Calculated properties

Cr in place of Ga at the 180° domain wall on (10-10) in wurtzite GaN (the zigzag inversion boundary IDB*, charge 0, one defect per 99 Å² of wall) was studied in r²SCAN+rVV10, where its shortest bond of Cr (at its best place at the wall) equals 1.96 Å, its Bader charge of Cr (at its best place at the wall) equals 1.59 e, its magnetic moment of Cr (at its best place at the wall) equals 2.65 μB, its shortest bond of Cr (in its preferred domain) equals 1.95 Å, its Bader charge of Cr (in its preferred domain) equals 1.60 e and its magnetic moment of Cr (in its preferred domain) equals 2.63 μB.